r2SCAN on HSE06 geometries gives a pair made of a Ga self-interstitial and Mg incorporated on the Ga sublattice (Ga_{i}–Mg_{Ga}) in beta-Ga2O3 [C2/m] (charge +1, spin 1/2, on the Ga site with 6 O at a mean 2.00 Å, about C1 symmetry, nucleus: O with 3 Ga at 1.85 to 1.97 Å, 2.94 Å from the atom with the most spin) (remark: this charge is never the stable one; in a test radical the isotropic part was over 25% off the all-electron value) a ¹⁷O hyperfine coupling (Axx + Ayy + Azz)/3 of -86.3 MHz and a ¹⁷O anisotropic hfi parameter (A∥ − a)/2 of -12.4 MHz.

LAK on r2SCAN geometries predicts that a Zn atom (bonded to 4 O; 3.05 Å from the defect) at an O vacancy (charge +2; the missing O was bonded to 3 In; nearest metals In at 2.4 Å, In at 2.5 Å, In at 3.0 Å, Zn at 3.1 Å and In at 3.2 Å) in amorphous In-Ga-Zn oxide (In:Ga:Zn = 3:1:1) (remark: such values missed their lab check; a learned potential made the glass) has a nuclear quadrupole coupling constant C_Q of ⁶⁷Zn of -27.3 MHz.

LAK on r2SCAN geometries predicts that an O atom (bonded to 3 Ga at 1.85 to 1.99 Å) in amorphous InGaO_x (In/Ga = 1/2) (defect-free, quenched sample 3) (remark: such values missed their lab check; a learned potential made the glass) has a ¹⁷O quadrupole coupling C_Q (eQV_zz/h) of 4.20 MHz.

HSE06-D3(BJ)//r2SCAN+rVV10 predicts that the reaction Y-O-H* + InMe3 → Y-O-InMe2* + CH4 (next cycle's ligand exchange; following O-H* + YCp3 → O-Y(C5H5)2* + CpH and then O-Y(C5H5)2* + H2O → O-Y(C5H5)(OH)* + CpH and then O-Y(C5H5)(OH)* + H2O → O-Y(OH)2* + CpH; the grafted Y is bonded to three O and one OH of the surface) on α-cristobalite SiO2(101) with a single-silanol surface concentration of 4.9 × 10¹⁴ cm⁻² (1.63 nm² cell) (remark: not checked against measurements; a surface group had already gained or lost an atom, unlike in the equation; the reference surface relaxed to a lower form; the starting fragment isn't quite the equation's) has a binding energy of the reactant to the surface (negative if bound) of -1.21 eV, a reaction energy with reactants and products at infinite separation of -1.00 eV, a net energy change from isolated reactants to isolated products at the most favorable site examined of -1.37 eV, a reaction energy ΔE from non-interacting reactants to adsorbed products, desorption not included of -1.12 eV and a gaseous product desorption energy of 0.12 eV.

HSE06 (partly with r2SCAN force constants) + T-matrix and Boltzmann transport predicts that interstitial Fe (Fe_{i}) in InN (charge +2, 4 unpaired electrons, no free-carrier scattering, 1e20 defects/cm³) (remark: the same calculation in r2SCAN missed its lab check on dopants that give free carriers; the defect's scattering is probably a little low; leaves out scattering by the defect's spin or reorientation) has an average rate of phonon scattering by defects at 0.5 THz of 0.016 ns⁻¹, an average rate of phonon scattering by defects at 1 THz of 0.32 ns⁻¹, an average rate of phonon scattering by defects at 1.5 THz of 2.3 ns⁻¹, an average rate of phonon scattering by defects at 2 THz of 15 ns⁻¹, an average rate of phonon scattering by defects at 3 THz of 91 ns⁻¹ and an average rate of phonon scattering by defects at 4 THz of 97 ns⁻¹.

optB86b-vdW predicts that P-InS/SnSe2 with GaSe-type InS above SnSe2, AbC BccB stacking (sites lettered from the bottom, anions in capitals, strained to a common lattice) (remark: not checked against measurements; sensitive to the choice of valence shells) has an energy relative to AbC AbbA stacking of 5.93 meV per unit cell and a d_int (distance between the layers' facing atomic planes) of 3.013 Å.

transition-state theory on RPBE//r2SCAN+rVV10 gives the etch step (*Ge)(*GeH)2GeH + N2O(g) → (*GeH)2GeH-O-*Ge + N2(g) (N2O inserting O into the Ge-Ge back bond) on hydrogen-terminated germanium (110) with one Ge-H bond per top-layer atom (1.36 nm² cell) (remark: r2SCAN+rVV10 missed its lab check on barriers) a log10 of the reaction rate per free site in s⁻¹ from the gas phase at 1 Torr and 25 °C of -40.0, a log10 of the reaction rate per free site in s⁻¹ from the gas phase at 1 Torr and 250 °C of -21.3 and a log10 of the reaction rate per free site in s⁻¹ from the gas phase at 1 Torr and 600 °C of -11.1.

RPBE predicts that Co [P63/mmc] (in tension along [2-1-13], other stresses relaxed) has a true tensile stress σ at ε = 1% of 2.52 GPa, a true tensile stress σ at ε = 2.5% of 6.01 GPa, a true tensile stress σ at ε = 5% of 10.7 GPa and a true tensile stress σ at ε = 7.5% of 14.0 GPa.